DFT results

| compound | system | theory | remark | shortest bond from adsorbate O to surface Ga [Å] | shortest hydrogen bond (O-H···O, from the adsorbate's H to the acceptor) [Å] | largest change in O-H bond length on adsorption [Å] | largest change in C-O bond length on adsorption [Å] |
|---|---|---|---|---|---|---|---|
| EtOH adsorbed on bare β-Ga2O3(010) | associative (non-dissociative) adsorption at 0.73 nm⁻² | r2SCAN+rVV10 | the surface is metastable, as it has a lower form | 1.94 | 1.47 | 0.093 | 0.028 |